Simulation summary

## diamond cubic Si in Fd-3m, Sb on Si's site next to interstitial Cl, charge 0
r2SCAN meta-GGA results
remark: such values missed their lab check; one k-point can split like atoms by about 0.3 eV; the frozen core may make Si's shifts 10 to 20% too large
initial-state Si 2p core-level binding energy shift relative to the pristine crystal for an atom 2.5 Å from the defect center: -0.01 eV
initial-state Si 2p core-level binding energy shift relative to the pristine crystal for an atom 2.7 Å from the defect center: -0.02 eV
initial-state Si 2p core-level binding energy shift relative to the pristine crystal for an atom 2.8 Å from the defect center: 0.01 eV
initial-state Si 2p core-level binding energy shift relative to the pristine crystal for an atom 3.2 Å from the defect center: 0.42 eV
initial-state Si 2p core-level binding energy shift relative to the pristine crystal for an atom 3.6 Å from the defect center: 0.08 eV
initial-state Si 2p core-level binding energy shift relative to the pristine crystal for an atom 3.9 Å from the defect center: -0.05 eV

## gaseous In(NEtMe)2⁻, singlet, anion of: bis(ethylmethylamido)indium
ωB97X-D3(BJ) results
In–N interatomic distance (central atom to ligand): 2.180 Å
N–In–N valence angle: 95 deg

## otherwise clean Al0.5Ga0.5As(110), reaction CH3* + H* → CH4(g) (recombinative desorption) at two bonded surface atoms (Ga-CH3 and As-H), 1.36 nm² cell
rev-vdW-DF2//r2SCAN+rVV10 results
remark: not checked against measurements; one random arrangement of the alloy
reaction energy with products at infinite separation: -0.29 eV
reaction energy to the adsorbed products, before desorption: -0.44 eV
ΔE_des of the gaseous product: 0.14 eV

## InGaZnO₄ (amorphous, quench rate = 270 K/ps), In atom (bonded to 5 O; 3.66 Å from the defect) at interstitial H (charge -1; as H on metal; nearest metals Zn at 1.7 Å, In at 2.0 Å, Zn at 2.1 Å, Ga at 2.7 Å and Ga at 3.4 Å)
HSE06 on r2SCAN geometries results
remark: such values missed their lab check, which had only other elements; a learned potential made the glass; usually not the lowest form at this charge
¹¹⁵In quadrupolar coupling constant C_Q: -263 MHz

## F on O's site in amorphous In-Ga-Zn oxide (In:Ga:Zn = 1:4:1), mean over sites, Fermi level at the conduction band minimum, against ½F2 and ½O2
HSE06 (relaxed in HSE06) results
remark: a learned potential made the glass; not checked against measurements
defect formation energy, q = +1: -0.35 eV

## W in Im-3m, free-standing 0.76 nm diameter [100] nanowire, 9 atoms per repeat
PBEsol on rescaled r2SCAN geometries results
remark: not checked against measurements
excess energy with respect to bulk at 0 K: 1.971 eV per atom
excess energy normalized by the nominal surface area at 0 K: 3.79 J/m^2

## gas-phase reaction ZrCl3(dmp) → ZrCl3 + dmp, dmp: 3-dimethylaminopropyl
ωB97M-V//PBE0-D3(BJ) results
remark: not checked against measurements
BDE at 298 K: 367.6 kJ/mol
reaction Gibbs energy, ΔrG, at T = 298 K and p = 1 bar: 303 kJ/mol
reaction Gibbs energy, ΔrG, at T = 500 K and p = 1 bar: 259 kJ/mol
reaction Gibbs energy, ΔrG, at T = 700 K and p = 1 bar: 217 kJ/mol

## α-AlF₃(011̄2), six-coordinated site, ligand transfer F* + AlCl(CH3)2 → CH3* + AlFCl(CH3), which hands CH3 to a top Al atom (originally bonded to 6 F), periodic surface cell, 1.92 nm² in area
HSE06-D3(BJ)//r2SCAN+rVV10 results
remark: r2SCAN+rVV10 missed its lab check on barriers; a higher saddle may lie on the way; a lower path may exist; the barrier may be largely the molecule's release from another site; the saddle may be that of another motion
ΔE‡ relative to the adsorbed state: 1.49 eV
transition state energy with respect to the separated reactants: -0.65 eV
reverse barrier height referenced to the adsorbed products: 1.95 eV
overall activation energy with desorption included, taken as the largest climb from any state to a later one: 2.73 eV

## low-cristobalite SiO₂ (101) facet terminated by single silanols at 4.9/nm², C atom (in C8H19MoN2O; bonded to N and 3 C; one of 2 alike) of the adsorbed product of the step O-Mo(NtBu)2(NMe2)* + H2O → O-Mo(NtBu)2(OH)* + HNMe2 (earlier: Mo(NtBu)2(NMe2)2 binds at O-H and loses NMe2 as HNMe2), at a coverage of 0.61/nm²
r2SCAN ΔSCF on r2SCAN+rVV10 geometries results
remark: its lab check passed, but had no case like this; the product may have lower forms
C 1s core ionization energy (relative to the vacuum level of the surface with no adsorbate, calibrated using one experimental peak): 291.41 eV

## reaction Ir(C2H4)(Cp)* → Ir(Cp)* + C2H4* on Ir(111)
harmonic transition-state theory on rev-vdW-DF2 results
remark: this method missed its lab check on barriers; the barrier may be far too high, as the path may not begin at the reactant's lowest pose
log10 kf(200 °C) in s⁻¹: 3.3
log10 kf(300 °C) in s⁻¹: 5.2
log10 kf(400 °C) in s⁻¹: 6.5
log10 of the site-normalized backward rate constant in s⁻¹ at unit coverages, 300 °C: 1.4

## CHCCHCO adsorbed on Co(0001)
RPBE//rev-vdW-DF2 results
remark: the same calculation in rev-vdW-DF2 missed its lab check
adsorption energy ΔE_ads (exothermic negative): -2.26 eV
E_f [CH₄(g)/H₂O(g)/H₂(g) reference]: 6.55 eV

## HfCl₄ on clean InP(110), not dissociated, surface concentration 0.68E14 cm-2
RPBE-D3//r2SCAN+rVV10 results
remark: the same calculation in r2SCAN+rVV10 missed its lab check
adsorbate binding energy Eb (more negative = stronger binding): -1.13 eV

## Y₂B₃C₂ in Cmmm, #65, DFT-r2SCAN optimised structure, a0 < c0 < b0
DFT (PBEsol) results
ballistic-limit conductance per cross-sectional area, current crossing the (111) plane: 0.523 ×10¹⁵ S/m²

## Ruddlesden-Popper Sr2TiO4 with 4 Ca for Sr in 4 formula units, lowest arrangement found, stress-free, space group P-421m
DD-PBE0 on r2SCAN+rVV10 geometries results
remark: not checked against measurements
theoretical bandgap energy: 3.88 eV

## HF₂⁻ attack on a Ge(SiH₃)(OH)₂-SiH₃ cluster representing SiGe with Ge–Si bond rupture in aqueous medium, 3 added explicit waters, c(etchant) = 1 mol/L, along the associative path
ωB97M-V/SMD//B3LYP-D4 results
remark: this method missed its lab check; ωB97M-V's barriers for Ge and SiGe are far above those from measured etch rates
ΔG‡ component at 25 °C from the electronic energy in vacuum: -43.1 kJ/mol
contribution of implicit solvation to the free energy of activation at 25 °C: 108.3 kJ/mol
ZPE part of the Gibbs barrier (25 °C): 8.5 kJ/mol
thermal correction to ΔH‡ at 25 °C (ZPE not included): -3.4 kJ/mol
-TΔS term in the Gibbs free energy barrier at 25 °C: 61.3 kJ/mol

## substrate-free GeO₂ film (tetragonal rutile, P42/mnm) with (110) orientation and 4 layers of cations, (2×1) surface cell, 2 × (O → NH) substitution per face per 36 Å²
r2SCAN+rVV10 results
remark: the same calculation in HSE06 missed its lab check; sensitive to the arrangement of H; the k-mesh can miss a band edge
average bulk-referenced IP of the two surfaces: 6.42 eV

## gas-phase reaction AlH2I → AlH + HI
r2SCAN+rVV10//PBE0-D3(BJ) results
remark: the same calculation in ωB97M-V missed its lab check
ΔH_rxn at 298 K: 284.7 kJ/mol

## monoclinic (P21/c) Hf0.5Zr0.5O2 with Dy on 6.25% of the cation sites and compensating vacancies on 1.56% of the O sites, stress-free, one quasi-random Hf15Zr15Dy2O63 cell
DFT-LDA results
remark: not checked against measurements
ΔE relative to the polar Pca2_1 phase: -32.1 meV per formula unit

## gaseous SnMe⁺, singlet, cation of: methyltin
ωB97X-D3(BJ) results
ZPE: 0.934 eV
lowest harmonic vibrational wavenumber: 559 cm⁻¹
maximum harmonic wavenumber ν̃_max: 3130 cm⁻¹

## interstitial Cu atom in a-SiOₓ (x = 1.75), 0 charge state, average over supercells
PBEsol on r2SCAN geometries results
remark: not checked against measurements; the glass is a bond-switching model
migration barrier over 10 Å from the lowest-energy site: 0.80 eV

## amorphous Si3N4 with 4.3 NH2 and 4.3 NH per nm², carrying the product of RuO4 → RuO4* (with new covalent bonds), reaction RuO2(μ-O)2* + H2 → RuHO(OH)(μ-O)2*, 1.16 nm² of surface per supercell
rev-vdW-DF2//r2SCAN+rVV10 results
remark: not checked against measurements; a spin crossing wasn't calculated; its edge-sharing tetrahedra may be unusually reactive; its electronic state is in doubt; one patch of a glass that a learned potential made; the precursor's own reaction is doubtful; the slab has a lower form
ΔE‡ (from the adsorbed state): 1.05 eV
ETS relative to the separated reactants: 0.97 eV

## wurtzite ZnO, phosphorus replacing oxygen (P_O)
r2SCAN meta-GGA results
remark: this charge state isn't settled
nearest-neighbor P-Zn distance (charge state -1): 2.18 Å
off-center displacement of P (charge state -1): 0.04 Å

## polar orthorhombic (Pca21) HfO₂ with Ce on 6.25% of the cation sites, film orientation (111), biaxial strain -3%, alloy model: one Hf₃₀Ce₂O₆₄ SQS, domain state: single, tensor axes: 1 = long axis, 3 = P direction from the fluorite reference
DFT-LDA results
remark: not checked against measurements
elastic modulus C44: 94 GPa
elastic modulus C55: 103 GPa
elastic modulus C66: 144 GPa

## neutral O atom interacting with a neutral Au atom in vacuum, lowest state found, impact parameter b = 0, vs. Ecm
scalar-relativistic Hartree-Fock results
remark: not checked against measurements
distance of closest approach at 1 eV: 1.702 Å
distance of closest approach at 3 eV: 1.558 Å
distance of closest approach at 10 eV: 1.355 Å
distance of closest approach at 30 eV: 1.150 Å
distance of closest approach at 100 eV: 0.910 Å
distance of closest approach at 300 eV: 0.698 Å

## formation of Ru(CH₃C(O)CHC(CH₂)O)(acac)* and H* from Ru(acac)2* on Ru(101̄1), acac: acetylacetonate
rev-vdW-DF2 results
remark: this method missed its lab check
Ea from the adsorbed reactant: 0.08 eV

## clean (110) surface of molybdenum, reaction Hf(OiPr)4 → Hf(OiPr)3* + OiPr* (Hf(OiPr)4 = tetraisopropoxohafnium), 1.54 nm² of surface per supercell
r2SCAN+rVV10 results
q_Bader of the reacting Hf atom at the transition state: 2.11 e
q_Bader of the reacting O atom at the transition state: -1.21 e

## amorphous InGaZnO₄ capped with amorphous SiO₂, O atom (bonded to 1 Si at 1.61 Å and 1 In at 2.00 Å with an angle of 132°; 1.8 Å from the defect's centre; 0.9 Å into the amorphous SiO2 from the interface) at an O vacancy with added 2 H (charge +2; 1.0 Å into the amorphous SiO2 from the interface) in a stack
r2SCAN ΔSCF on HSE06 geometries results
remark: atoms' shifts narrowly missed their lab check; one small model of the interface; includes a wider rearrangement of the stack
O 1s chemical shift relative to the same atom in the absence of the defect: 1.61 eV

## gaseous BeBr, name: beryllium monobromide
binary-encounter-Bethe (BEB) theory on Hartree-Fock orbitals with an ωB97M-V threshold results
remark: not checked against measurements
σ_max (total electron-impact ionization): 6.32 Å²
electron ionization (EI) cross-section peak energy: 56 eV

## anatase TiO₂ co-doped with 1 Bi on Ti and 1 F on O sites per 8 formula units, Cm symmetry, lowest in energy of the configurations tested, zero-stress cell, axes as in ideal anatase (a ≤ b), single domain at constant strain and 0 K
DFT-LDA results
remark: the same calculation in r2SCAN+rVV10 missed its lab check; functionals give different space groups; the cell is polar, so this may be a frozen ferroelectric's response
large-signal εr (E ∥ b, ±1 MV/cm): 80.9
ΔPb from 0 to 1 MV/cm (E ∥ b): 7.07 μC/cm²
energy-storage density W at E = 1 MV/cm (E ∥ b): 3.31 J/cm³

## wurtzite GaN in P6₃mc, #186, nitrogen-boron pair (Nᵢ–B_Ga), charge +1, spin 1, about Cs symmetry, nucleus: Ga with 4 N at 1.90 to 1.96 Å, 2.74 Å from the atom with the most spin, mean of 2 alike
DD-PBE0 on HSE06 geometries results
CQ(⁶⁹Ga): 44.0 MHz
spin density integrated over the atom's Voronoi cell: 0.034 electrons

## zinc-blende SiGe in F-43m, Ga on Si's site next to Sb on Si's site, an ordered alloy, charge 0
r2SCAN meta-GGA results
remark: such values missed their lab check; one k-point can split like atoms by about 0.3 eV
initial-state Ge 2p core-level binding energy shift relative to the pristine crystal for an atom 1.5 Å from the defect center: -0.06 eV
Ge 2p ΔBE (initial state, defective minus perfect crystal, 2-atom average at 3.1 Å from the defect center): -0.37 eV
Ge 2p ΔBE (initial state, defective minus perfect crystal, 2-atom average at 3.3 Å from the defect center): 0.34 eV
initial-state Ge 2p core-level binding energy shift relative to the pristine crystal for an atom 4.2 Å from the defect center: -0.42 eV
Si 2p ΔBE (initial state, defective minus perfect crystal, 2-atom average at 4.4 Å from the defect center): -0.08 eV
initial-state Ge 2p core-level binding energy shift relative to the pristine crystal for an atom 4.4 Å from the defect center: 0.33 eV

## amorphous oxide with a metal composition of In:Ga:Zn = 2:2:1, In atom (bonded to 5 O at 2.05 to 2.43 Å), quenched sample no. 7, free of defects
r2SCAN with semicore states results
remark: such values missed their lab check, which had only other elements; a learned potential made the glass
¹¹⁵In quadrupolar coupling constant C_Q: 265 MHz